DFT results

DFT-PBEsol gives Co2SiGe3 (Pn-3m) a formation energy per atom of -0.27 eV/atom. hybrid DFT (HSE06) gives PbLiCa (I4/mmm) a formation energy per atom of -0.44 eV/atom. DFT-PBEsol gives Cu2Ti3Hf (P4mm) a formation energy per atom of -0.12 eV/atom. hybrid DFT (HSE06) predicts that Al3Cu2Mn (Cmmm) (remark: doubtful: it relaxed to a cell whose proportions differ from the given one's by over 8%) has a formation energy per atom of -0.15 eV/atom. PET-MAD-S 1.6 (machine-learned potential) predicts that Nb3AsP2 (Fdd2) has a formation energy per atom of -0.99 eV/atom. hybrid DFT (HSE06) predicts that Ba2CrVSO5 (I4mm) (remark: not the ground state) has a formation energy per atom of -2.26 eV/atom. DFT (r2SCAN) predicts that CuSc2O (R3m) has a formation energy per atom of -1.52 eV/atom. DFT (r2SCAN) predicts that ZrScInAl (I4/mmm) has a formation energy per atom of -0.47 eV/atom. PET-OMAD-S (machine-learned potential) gives ZnPt4Ca3 (I4/mmm) a formation energy per atom of -0.64 eV/atom. RPA@r²SCAN gives GaRh7 (Fm-3m) a formation energy per atom of -0.19 eV/atom. In the lab, CaSiF6 (tetragonal) shows a formation enthalpy of -2824 kJ/mol (298.15 K). RPA@r²SCAN predicts that CaSiF6 (Fm-3m) has a formation energy per atom of -3.71 eV/atom. MS1 predicts that Sn2NiOsNb2 (I-42d) (remark: doubtful: it includes the strain energy of another functional's geometry) has a formation energy per atom of -0.31 eV/atom.